Computed values

With r²SCAN, we obtain for Pd₄Ge in Cmmm, orthorhombic a density of states within about 0.4 eV of the Fermi energy of 0.437 states/eV per atom.
With PBEsol, we obtain for Fe₁₆Co₄Ni₁₁Pt in Fmmm, orthorhombic a density of states within about 0.4 eV of the Fermi energy of 1.044 states/eV per atom, a degree of spin polarisation around E_F of -19.56 % and a maximum local spin moment of 2.584 μ_B.
With PBEsol, we obtain for the hexagonal iron monogermanide (10-11) surface (film 4.8 angstroms in thickness) a density of states within about 0.2 eV of the Fermi energy of 0.646 states/eV per atom, a degree of spin polarisation around E_F of -15.45 % and a maximum local spin moment of 1.952 μ_B.
With HSE06, we obtain for Mo at the Ti position in beta-dialuminium titanium pentaoxide in Cmcm, orthorhombic (substituted fraction x = 1/6) (remark: doubtful: it includes the strain energy of another functional's geometry) a substitutional energy of 4.62 eV.
Calculations on a neutral Y monovacancy in Y₃O in P6₃22, hexagonal (cell size N_atoms = 24) with HISS yield a density of states within about 0.4 eV of the Fermi energy of 0.855 states/eV per atom.
With r²SCAN, we obtain for the Ta₅W₄Mo (101) surface in P4/mmm, tetragonal (film 12.6 angstroms in thickness) a γ_surf of 3.59 J m-2.
With optPBE-vdW, we obtain for the (101) surface of RhCu4Al5 in P4/m (10.9 Å film) a calculated band gap of 0.00 eV.
Calculations on the Hf₃IrAu₂Al₃ (10-10) surface in P-62m, hexagonal (film 17.3 angstroms in thickness) with SG4 yield a density of states within about 0.2 eV of the Fermi energy of 0.530 states/eV per atom.
With HSE06, we obtain for S at the O position (site 3 of 3) in Ta₂Cr₂O₁₁ in R-3m, rhombohedral (substituted fraction x = 1/22) (remark: doubtful: it includes the strain energy of another functional's geometry) a substitutional energy of 2.33 eV.
With PBE0@PBE, we obtain for CsKSiF₆ in F-43m, cubic a calculated band gap of 10.19 eV.
Calculations on the MgZrSb (001) surface in P4/nmm, tetragonal (film 14.7 angstroms in thickness) with r²SCAN yield an E_vac − E_F of 3.80 eV.
With PBEsol, we obtain for KAlC₂O₆ in R-3, rhombohedral a bulk elastic modulus of 65 GPa.
Calculations on α-rubidium azide in I4/mcm, tetragonal with PET-OMat-S (machine-learned potential) yield an average volume per atom of 19.7 Å^3/atom.
With GW (G0W0@r2SCAN), we obtain for the strontium dioxide (001) surface in Immm, orthorhombic (film 9.7 angstroms in thickness) (remark: doubtful) a calculated minimum vertical band gap of 4.462 eV.
With LDA, we obtain for the LiAuS₂ (100) surface in C2/m, monoclinic (film 13.4 angstroms in thickness) (remark: doubtful: it includes the strain energy of another functional's geometry) a γ_surf of 0.32 J m-2.
With PBEsol, we obtain for In at the Al position in Sr₃TiAl₂O₉ in P-3m1, trigonal (substituted fraction x = 1/6) a density of states within about 0.4 eV of the Fermi energy of 0.607 states/eV per atom.
With LDA, we obtain for a (110)-oriented film of Y₃ScIn₄ (ca. 10 Å thick) a density of states within about 0.2 eV of the Fermi energy of 0.869 states/eV per atom.
With SCAN+rVV10, we obtain for In₂Al₃Sb₅ in Imm2, orthorhombic a CBM effective mass of 0.05 m₀.
Calculations on the IrCuAl₂ (110) surface in Cmme, orthorhombic (film 6.4 angstroms in thickness) with SevenNet-l3i5 (machine-learned potential) yield a γ_surf of 1.25 J m-2.
Calculations on Cs₆Tl₃Ti₃Br₁₆Cl₂ in I4mm, tetragonal (distant dopant pair) with HSE06 (remark: doubtful) yield a calculated max. energy gap near E_F of 2.663 eV.
With PBEsol, we obtain for the NbMo₂ (10-10) surface in P-3m1, trigonal (film 7.8 angstroms in thickness) a γ_surf of 3.22 J m-2.
Calculations on Pt at the Au position (site 1 of 3) in ScAu₃O₆ in P-1, triclinic (substituted fraction x = 1/9) with TM yield a M_tot per cell of 0.999 μ_B and a maximum local spin moment of 0.455 μ_B.
Calculations on Ca2ScOsO6 in P21/c with HSE06 (remark: not the ground state) yield a calculated max. energy gap near E_F of 1.813 eV and a calculated HOMO-LUMO gap of 1.813 eV.
Calculations on a neutral Sn monovacancy (4-fold site) in La₂Ir₄Sn₃Sb in P-4m2, tetragonal (30 atoms per supercell, pure elements as reference) with SevenNet-0 (machine-learned potential) yield a ΔE_f of 2.22 eV.
With r²SCAN, we obtain for C at the N position (next to 1 Al and 3 Ga) in Ga₅AlN₄P₂ in P3, trigonal (substituted fraction x = 1/12) a cell length a of 5.855 angstrom, a c of 5.623 angstrom, a mean distance between the dopant and its 4 nearest neighbours of 1.999 angstrom and a change in average atomic volume of 0.353 %.
Calculations on As at the S position (site 3 of 4) in niobium(IV) sulfide in P-6m2, hexagonal (substituted fraction x = 1/24) with LDA (remark: doubtful: it includes the strain energy of another functional's geometry) yield a substitutional energy of 1.85 eV.
With BLYP, we obtain for a neutral Mg interstitial in MgYSn2 in I-42m (32-atom cell) a density of states within about 0.4 eV of the Fermi energy of 0.307 states/eV per atom.
Calculations on C substituting for N in NaBa4B3N6 in Im-3m (1 in 12) with r²SCAN yield a calculated max. energy gap near E_F of 1.843 eV and a calculated HOMO-LUMO gap of 0.000 eV.
With r²SCAN, we obtain for the Zr₂TiAu (110) surface in P4/mmm, tetragonal (film 6.6 angstroms in thickness) an average nearest-neighbor distance of 2.905 angstrom, a slab thickness between the outermost nuclei of 4.502 angstrom and a shortest interatomic distance of 2.815 angstrom.
Calculations on Ag substituting for Pt (site 4 of 4) in HfMn2Pt9 in P4/mmm (11.1% Ag) with r2SCAN+rVV10 yield a density of states within about 0.4 eV of the Fermi energy of 0.536 states/eV per atom, a degree of spin polarisation around E_F of 20.66 %, a M_tot per cell of 9.158 μ_B and a maximum local spin moment of 4.195 μ_B.
With PET-MAD-S 1.6 (machine-learned potential), we obtain for RbK₂P in Fm-3m, cubic a min. optical phonon freq. at Γ (imag. as negative) of 74.91 1/cm.
Calculations on a neutral Li interstitial defect in Sn₂GeSi in P-6m2, hexagonal (cell size N_atoms = 32) with HISS yield a density of states within about 0.4 eV of the Fermi energy of 0.174 states/eV per atom.